krypton (Kr) (No. 194), at 8 GPa; HSE06+BSE; RI at 589 nm (incl. excitons) 1.762; vs experimental value: Kr (solid, Fm-3m) at ambient pressure: refractive index 1.367 (at 589 nm, 67 K)
Zn4P6N12S (No. 217); HSE06+BSE; RI at 589 nm (incl. excitons) 2.143
Mg2SnSi2O8 (No. 12); G0W0+BSE; RI at 589 nm (incl. excitons) 1.810
BaPbZn2O2S2 (No. 156); HSE06+BSE; RI at 589 nm (incl. excitons) 2.666
BaCaHf2O6 (Fm-3m), on the lattice of BaSrHf2O6; HSE06+BSE; RI at 589 nm (incl. excitons) 2.154